| Crystal | Space group | Functional | Formation energy [eV/atom] |
|---|---|---|---|
| Ni5GaSi | P4/mmm | r2SCAN | -0.33 |